DFT results

Formula	Method	VBO (film relative to the substrate) [eV]	CBO (film relative to the substrate) [eV]
cubic KNiF3(100)/cubic Ba2MgWO6(100) heterojunction	r²SCAN+rVV10 with HSE06 band edges	-1.29	0.661
loellingite FeAs2(101)/cubic InP(100) heterojunction	r²SCAN+rVV10 with HSE06 band edges	0.442	0.384
Pnnm InS(100) on F-43m GaP(110)	r²SCAN+rVV10 with HSE06 band edges	-1.37	-1.69
monoclinic ZrSe3(001)/cubic InSb(110) heterojunction	r²SCAN+rVV10 with HSE06 band edges	-0.128	0.730
Fm-3m Mg2Sn(110) on P42/mnm SnO2(110)	r²SCAN+rVV10 with HSE06 band edges	3.85	1.04
rhombohedral GeSb2Te4(0001)/orthorhombic CsO(010) heterojunction	r²SCAN+rVV10 with HSE06 band edges	0.356	-2.64
tetragonal PbClF(001)/cubic Ge(100) heterojunction	r²SCAN+rVV10 with HSE06 band edges	-2.83	0.787
orthorhombic RuSb2(101)/cubic MgTe2(110) heterojunction	r²SCAN+rVV10 with HSE06 band edges	0.648	-0.573